trigonal CaBe2As2 in P-3m1, no. 164
functional: MACE-MPA-0 (machine-learned potential)
E_f: -0.63 eV per atom

Mg2LuLaFe2 in Pnma
functional: DFT (PBE)
total magnetic moment per atom: 0.49 μB per atom

trigonal Ca3P2 in P-3m1, no. 164
functional: PBE0
calculated band gap: 2.29 eV

Hf3CoNiSi3 in Amm2
functional: SevenNet-0 (machine-learned potential)
E_f: -0.88 eV per atom

rhombohedral Y2Sc2InN5 in R3m, no. 160, under biaxial strain of -4.5% in the (11-20) plane
functional: PET-OMat-S (machine-learned potential)
E_strain: 65.95 meV per atom
average in-plane stress (tensile positive): -19.15 GPa

HfSSe, ultrathin sheet
functional: WC
frequency of the lowest Γ-point optical mode (negative values denote imaginary frequencies): 106.5 1/cm

tetragonal Sr2SnGeF8 in P4mm, no. 99
functional: r2SCAN+rVV10
calculated smallest direct gap: 4.086 eV

monoclinic GaAlB2N4 in Cm, no. 8, under biaxial strain of -2.4% in the (001) plane
functional: GLLB-SC
calculated smallest direct gap: 5.606 eV